indium gallium oxide (amorphous, 3 In per 1 Ga), In atom (bonded to 5 O; to 6 O without the defect; 2.29 Å from the defect) at an O vacancy (charge +2; the missing O was bonded to 3 In; nearest metals In at 2.2 Å, In at 2.3 Å, In at 2.4 Å, Ga at 3.6 Å and Ga at 3.8 Å) / r²SCAN (remark: such values missed their lab check, which had only other elements; a learned potential made the glass; includes a lasting rearrangement of the glass) / ¹¹⁵In quadrupolar coupling constant C_Q: 169 MHz / quadrupole asymmetry parameter η: 0.47
indium zinc oxide (amorphous, 5 In per 1 Zn), In atom (bonded to 5 O; 2.69 Å from the defect) at interstitial H (charge +1; as a hydroxyl; nearest metals In at 2.5 Å, In at 2.6 Å, In at 2.7 Å, In at 2.8 Å and Zn at 2.9 Å) / HSE06 on r²SCAN geometries (remark: such values missed their lab check, which had only other elements; a learned potential made the glass) / ¹¹⁵In quadrupolar coupling constant C_Q: -293 MHz